At the rev-vdW-DF2 level, NiCp(NO) adsorbed on Si-terminated NiSi2(111) precovered with 7.8 H per nm² (1.15 nm² cell) (remark: the layer rearranges into a higher form than its reference, and a lower one may exist) shows a Ni–N bond length in the adsorbate of 1.87 Å and a N–O bond length in the adsorbate of 1.51 Å.
According to rev-vdW-DF2, NiCp(NO) adsorbed on Ni/Si-terminated NiSi(111) precovered with 7.8 Ni per nm² (1.16 nm² cell) has a Ni–N bond length in the adsorbate of 1.90 Å and a N–O bond length in the adsorbate of 1.22 Å.